Simulation summary

Q: What does r2SCAN meta-GGA give for an O atom (bonded to 3 Ga; 2.65 Å from the defect) at interstitial H (charge -1; as H on metal; nearest metals Ga at 1.6 Å, Ga at 2.3 Å, Ga at 2.6 Å, Ga at 3.0 Å and Ga at 3.2 Å) in amorphous oxide of Ga and Zn in the atomic ratio 5:1 (remark: such values missed their lab check; a learned potential made the glass; usually not the lowest form at this charge)?
A: The ¹⁷O QCC (C_Q) is 5.82 MHz and the EFG asymmetry parameter η is 0.49.

Task: estimate the HSE06 on r²SCAN geometries result for an O atom (neighbours Ga at 1.84 Å (which has 4 O), Ga at 1.86 Å (5 O), In at 2.05 Å (6 O); 3.53 Å from the defect) at an O vacancy with one H 4.3 Å away (charge -1; as H on metal; the missing O was bonded to 2 In and 1 Ga; the metals nearest to the vacant site are In at 1.8 Å, In at 2.0 Å, In at 2.2 Å, In at 2.3 Å and In at 3.8 Å) in amorphous oxide of In and Ga in the atomic ratio 2:1 (remark: such values missed their lab check; a learned potential made the glass; it may ionize in a larger cell; metals trap two of the electrons, and in HSE06 such forms are almost never as stable as charge +1).
Answer: ¹⁷O QCC (C_Q) 4.98 MHz and EFG asymmetry parameter η 0.41